Formula	Case	Theory	Remark	Gibbs free energy barrier at 80 °C (largest rise from the reactants or any preceding minimum) [kJ/mol]	Decadic logarithm of the Eyring–Polanyi rate per bond in s⁻¹ at 80 °C with etchant at 1 mol dm⁻³
reaction of the F⁻ anion with SiF3–OSi(OH)3 (model compound for SiO2) that cleaves the Si–O linkage in water	6 additional explicit H₂O, etchant at 1 mol L⁻¹, associative reaction path	ωB97M-V/SMD//B3LYP-D4	this method missed its lab check; the change with temperature is unreliable	26.7	8.9
HF-mediated aqueous cleavage of the Si-O bond, deposited-SiO2 cluster model Si(OH)3-OC(O)CH3	3 additional explicit H₂O, etchant at 1 mol L⁻¹, associative reaction path	ωB97M-V/SMD//B3LYP-D4	this method missed its lab check; the change with temperature is unreliable	49.5	5.6
reaction TaO(OH)2-OTaO(OH)2 + HO2⁻ (aq, Ta-O cleavage, anion O-O bond kept, Ta2O5 cluster model)	plus 3 explicit H2O, etchant conc. 1 M, route beginning with attachment of the incoming group to the metal	ωB97M-V/SMD//B3LYP-D4	this method missed its lab check; the change with temperature is unreliable; the metal has fewer neighbors than in many solids, so may react far more easily than its film; the metal may hold too few waters; ωB97M-V's barriers on metals are below measured ones; forms with a further bridge, which can be much lower, were left out	70.6	2.4
reaction Hf(OH)3-OHf(OH)3 + HO2⁻ (aq, Hf-O cleavage, anion O-O bond kept, HfO2 cluster model)	plus 3 explicit H2O, etchant conc. 1 M, route beginning with attachment of the incoming group to the metal	ωB97M-V/SMD//B3LYP-D4	this method missed its lab check; the change with temperature is unreliable; the metal has fewer neighbors than in many solids, so may react far more easily than its film; the metal may hold too few waters; ωB97M-V's barriers on metals are below measured ones; forms with a further bridge, which can be much lower, were left out	47.6	5.8
the aqueous cleavage of the Si-Si bond of Si(OH)-Si across the dimer of a nine-atom cage cut from Si(100) and capped with H (a cluster model of silicon) by F⁻	3 further explicit waters, etchant at 1 mol/L, associative path	ωB97M-V/SMD//B3LYP-D4	this method missed its lab check; the change with temperature is unreliable	47.2	5.9
the aqueous cleavage of the Si-N bond of SiF3-NHSiH3 (a cluster model of silicon nitride) by HF	6 further explicit waters, etchant at 1 mol/L, associative path	ωB97M-V/SMD//B3LYP-D4	this method missed its lab check; the change with temperature is unreliable; ωB97M-V's Si-N barriers are far below those from measured etch rates	46.4	6.0
aqueous Si-Si cleavage reaction between HF and the Si(OH)3-SiH2F cluster model of silicon	3 additional explicit H₂O, etchant at 1 mol L⁻¹, associative reaction path	ωB97M-V/SMD//B3LYP-D4	this method missed its lab check; the change with temperature is unreliable	84.9	0.3
the aqueous cleavage of the Ge-O bond of Ge(OH)3-OGe(OH)3 (a cluster model of GeO2) by F⁻	6 further explicit waters, etchant at 1 mol/L, associative path	ωB97M-V/SMD//B3LYP-D4	this method missed its lab check; the change with temperature is unreliable	57.9	4.3
reaction in which peracetic acid oxidizes the Si–Ge bond of the SiGe model cluster Si(OH)F2–GeH3 in water	stepwise oxidative pathway, 1 M etchant, 3 added explicit waters	ωB97M-V/SMD//B3LYP-D4	this method missed its lab check; the change with temperature is unreliable; ωB97M-V's barriers for Ge and SiGe are far above those from measured etch rates	74.5	1.8
NH2O⁻-induced Si–Si bond breaking in SiH(OSiH3)(SiH3)–SiH3 in water (cluster model for native silicon oxide)	3 additional explicit H₂O, etchant at 1 mol L⁻¹, associative reaction path	ωB97M-V/SMD//B3LYP-D4	this method missed its lab check; the change with temperature is unreliable	56.0	4.6
splitting of the silicon model compound Si(SiH3)3-SiH3 at the Si-Si bond by the OH⁻ anion in water	3 additional explicit H₂O, etchant at 1 mol L⁻¹, associative reaction path	ωB97M-V/SMD//B3LYP-D4	this method missed its lab check; the change with temperature is unreliable	67.3	2.9
the aqueous cleavage of the Si-O bond of Si(OSiH3)2F-OSiH3 (a cluster model of SiO2) by NH2OH (by its O)	3 further explicit waters, etchant at 1 mol/L, associative path	ωB97M-V/SMD//B3LYP-D4	this method missed its lab check; the change with temperature is unreliable	84.5	0.4
the aqueous cleavage of the Si-N bond of SiH(OH)2-NHSiH3 (a cluster model of silicon nitride) by water (helped by NH3)	3 further explicit waters, etchant at 1 mol/L, associative path	ωB97M-V/SMD//B3LYP-D4	this method missed its lab check; the change with temperature is unreliable; ωB97M-V's Si-N barriers are far below those from measured etch rates	69.8	2.5